formula  space group  functional  ΔE_f [eV/atom]
MgIn2Te4  I-42m  rev-vdW-DF2  -0.5